Within r2SCAN meta-GGA, CsBaBiF₆ (Cmcm, #63) is found to have a D_calc of 5.71 g/cm³, an E_hull (compound itself excluded from the hull) of 51 meV atom⁻¹ and a cohesive energy per atom of 4.34 eV per atom.

Lu₃InSe₆ (R-3, #148) was studied in r²SCAN+rVV10, where its formation energy equals -1.70 eV per atom.